DFT results

compound; case; theory; remark; result
an isolated pair of neutral Rh and Ba atoms; lowest electronic state found, relative to the separate atoms; scalar-relativistic PBE0; not checked against measurements; "interatomic potential energy U(r) at r = 0.8 Å 678.8 eV; interatomic potential energy U(r) at r = 0.9 Å 428.1 eV; interatomic potential energy U(r) at r = 1 Å 266.2 eV; interatomic potential energy U(r) at r = 1.1 Å 164.3 eV; interatomic potential energy U(r) at r = 1.2 Å 100.8 eV; interatomic potential energy U(r) at r = 1.3 Å 61.41 eV"
isolated neutral Ag–Te diatomic system; lowest-lying state found, measured from the free-atom dissociation limit; scalar-relativistic r2SCAN; not checked against measurements; "interatomic potential energy U(r) at r = 0.8 Å 682.7 eV; interatomic potential energy U(r) at r = 0.9 Å 433.4 eV; interatomic potential energy U(r) at r = 1 Å 278.1 eV; interatomic potential energy U(r) at r = 1.1 Å 177.3 eV; interatomic potential energy U(r) at r = 1.2 Å 112.9 eV; interatomic potential energy U(r) at r = 1.3 Å 72.17 eV"
isolated neutral Cl–Bi diatomic system; lowest-lying state found, measured from the free-atom dissociation limit; scalar-relativistic ωB97M-V; "not checked against measurements; lacks spin-orbit coupling, which matters here"; "interatomic potential energy U(r) at r = 1 Å 177.4 eV; interatomic potential energy U(r) at r = 1.1 Å 119.0 eV; interatomic potential energy U(r) at r = 1.2 Å 80.39 eV; interatomic potential energy U(r) at r = 1.3 Å 53.97 eV; interatomic potential energy U(r) at r = 1.4 Å 35.61 eV; interatomic potential energy U(r) at r = 1.5 Å 22.82 eV"
isolated neutral Te–Re diatomic system; lowest-lying state found, measured from the free-atom dissociation limit; scalar-relativistic Hartree-Fock; "not checked against measurements; lacks spin-orbit coupling, which matters here"; "interatomic potential energy U(r) at r = 1.8 Å 11.49 eV; interatomic potential energy U(r) at r = 2 Å 3.868 eV; interatomic potential energy U(r) at r = 2.2 Å 0.598 eV; interatomic potential energy U(r) at r = 2.4 Å -0.595 eV"